| Crystal | Case | Theory | Remark | Shortest W-O bond distance [Å] | Largest bond length d(W–O) [Å] | Lower end of the W–W bond-length range [Å] | max. W-W bond distance [Å] | Tungsten–chlorine bond distance to the adsorbate [Å] |
|---|---|---|---|---|---|---|---|---|
| W(110), with half a layer of O in threefold hollows (2×1) | surface W atom (bonded to 2 O and 10 W, and to Cl of the adsorbate; 1.1 Å below the adsorbate-free surface's top heavy atom) beside the adsorbed product of the step MoO2Cl2 → MoO2Cl* + Cl*, coverage 0.88 per nm² | r2SCAN+rVV10 | the product may have lower forms | 2.05 | 2.09 | 2.69 | 3.18 | 2.59 |